Within r²SCAN, the point defect Al_Sn in Ba3Rh4Sn4 in I-42m, No. 121 (substitution level 1/12) is found to have a substitution energy of 0.33 eV.

Within r²SCAN, B substituting for C (site 4 of 4) in Ti4Ta3NbC8 in P-1 (1 in 16) is found to have a substitution energy of 0.59 eV.

Within GGA-PBEsol, the point defect Co_Cu (next to 8 Al and 4 Pt) in Pt3Cu2Al3 in P4mm, No. 99 (substitution level 1/8) (remark: doubtful) is found to have a substitution energy of -0.54 eV.

The point defect Ni_Pd in SrMg4Pd2 in P42/mnm, No. 136 (substitution level 1/8) was studied in GGA-PBEsol, where its substitution energy equals 1.44 eV.

Within GAM, B substituting for P (site 2 of 2) in Ta5As2P3 in P-6m2 (1 in 9) (remark: doubtful: it includes the strain energy of another functional's geometry) is found to have a substitution energy of 2.00 eV.

Within r²SCAN, the point defect Sn_Al (14-fold site) in LuMn4Al8 in C2/m, No. 12 (substitution level 1/16) is found to have a substitution energy of 0.86 eV.

Within DFT-LDA, Nb substituting for Co in PtCoO2 in R-3m (1 in 7) (remark: doubtful: it includes the strain energy of another functional's geometry) is found to have a substitution energy of -1.83 eV.

The point defect Te_P in B2NP in Pmc21, No. 26 (substitution level 1/16) was studied in rev-vdW-DF2 (remark: doubtful: it includes the strain energy of another functional's geometry), where its substitution energy equals 5.70 eV.